DFT results

1. ordered Sn0.25Si0.75C (P-43m, #215), under uniaxial strain of +0.5% in the [111] direction: DFT-LDA V/N 11.3 A^3/atom
2. L10 CoNi (P4/mmm, #123): PET-OMat-S (machine-learned potential) V/N 10.8 A^3/atom